DFT results

CoSi2 (space group Fm-3m), cleavage through a sheet of Mo on Co sites in the (111) plane, fluorite-type structure, 2.05 Mo per nm² or 1 per 4 primitive cells of the plane, neutral cell, cut between atomic planes 1.53 Å apart, with Si outermost on both sides by RPBE on rescaled r2SCAN geometries (remark: not checked against measurements) -> rigid ΔW_sep per Mo atom (doped minus pure crystal) -0.25 eV, rigid-block cohesive strength estimated at the separation of maximum traction in r2SCAN 24.3 GPa, estimated change in peak cohesive stress (σ_max − σ_max,pure)/σ_max,pure at the r2SCAN peak-traction opening -3.4 %